Simulation summary

Crystal & Space group & Case & Functional & Remark & Result \\
\hline
Mo$_2$Te$_6$W & C2/m & biaxial ε$_∥$ = +2.4%, (001) plane & r2SCAN+rVV10 & - & average volume per atom 26.8 A^3/atom \\
MnNbTa & P3m1 & - & GGA-PBEsol & - & heat of formation 0.03 eV/atom \\
Cs$_2$MgS$_4$Sn & I$\bar{4}$2m & - & r2SCAN-L & - & CBM effective mass 0.50 m_0 \\
Cs$_2$Rb$_2$SeTe & P2$_1$/m & - & MACE-MPA-0+D3(BJ) (machine-learned potential) & - & B$_0$ 17 GPa \\
anti-CdCl2-type Cs$_2$O & R$\bar{3}$m & biaxial ε$_∥$ = +3%, (0001) plane & r2SCAN+D3(BJ) & doubtful: it relaxed to a cell whose proportions differ from the given one's by over 8%; without LO-TO splitting & highest Γ-point phonon frequency 255 1/cm \\
TiW6Al & R-3m & - & HSE & - & electronic density of states near the Fermi level (within about 0.2 eV) 0.605 states/eV per atom; Voigt–Reuss–Hill shear modulus 95.42 GPa; Young's modulus (Voigt–Reuss–Hill average) 255.8 GPa; elastic constant C$_{11}$ 417.5 GPa; elastic constant C$_{12}$ 212.7 GPa; elastic constant C$_{13}$ 172.6 GPa \\
Ga$_2$InSe$_2$Te & P3m1 & biaxial ε$_∥$ = +1%, (0001) plane & rev-vdW-DF2 & - & average volume per atom 28.8 A^3/atom \\
AuIn2 & Fm-3m & +1.5% biaxial strain in the (110) plane & TM & - & electronic density of states near the Fermi level (within about 0.2 eV) 0.342 states/eV per atom; average Fermi velocity 11.60 10⁵ m/s; E(ε) − E(0) 2.606 meV atom⁻¹; average in-plane normal stress (+ tensile, − compressive) 1.422 GPa \\